Calculated properties

Formula  Space group  System  Method  MLIP molecular adsorption energy of H₂O (MLIP-relaxed structures) [eV]
orthorhombic MnFe₆Co₄Al  #25  (001)-oriented surface  PET-MAD  -0.87
tetragonal MgTa₂O₆ (magnesium tantalate)  #136  (100)-oriented surface  PET-MAD  -1.43
Co8Ni13B6Sb2  Fm-3m  (111) surface  PET-MAD  -0.91
orthorhombic W₂NiPt₃  #59  (110)-oriented surface  PET-MAD  -0.93
tetragonal In₅Bi₃O  #140  (001)-oriented surface  PET-MAD  -0.29
rhombohedral CaZrP₂  #166  (101̄4)-oriented surface  PET-MAD  -0.69
orthorhombic Pa₂CuAu₃  #69  (111)-oriented surface  PET-MAD  -1.23